Task: estimate the r2SCAN+D3(BJ)-ATM result for neutral N on the As site (NAs) in AlGa3N3As (space group Cm, #8) (32-atom host supercell, chemical potentials taken from the elemental phases).
Answer: ΔE_f -2.35 eV